First-principles data

Formula; Space group; Case; Functional; Volume [Å³/atom]
CuPt-ordered Ga0.5Al0.5As; -; ε_[0001] = +2.4%, uniaxial; PBE; 24
Ga2Al2SnO8; C2/m; -; SevenNet-0 (machine-learned potential); 11